Simulation summary

| Compound | Space group | Theory | ΔH_f [eV atom⁻¹] |
|---|---|---|---|
| perovskite CuKF3 | I4/mcm | r2SCAN+rVV10 | -2.4 |